Calculated properties

NbErBa2O6 (I4/m) | derived from the study of a defect (r2SCAN, against HSE06's band edges), and from the study of self-trapping (r2SCAN, with the carrier's self-interaction removed) | energy change on substituting a proton for a hole -1.07 eV